Calculated properties

With DFT (r2SCAN), we obtain for a Zn atom (bonded to 5 O; to 4 O without the defect; 3.49 Å from the defect) at interstitial H (charge +1; as a hydroxyl; nearest metals Zn at 2.5 Å, Zn at 2.5 Å, In at 2.6 Å, Zn at 2.7 Å and Ga at 3.1 Å) in non-crystalline InGaZnO4 (remark: not checked against measurements; a learned potential made the glass; includes a lasting rearrangement of the glass; without the cell's charged background, about 0.2 eV higher per unit of positive charge; with the core hole its sign may differ) an initial-state Zn 1s binding-energy shift (relative to its element's mean in the defect-free film) of -0.27 eV and an initial-state Zn 1s binding-energy shift (relative to the same atom without the defect) of 0.11 eV.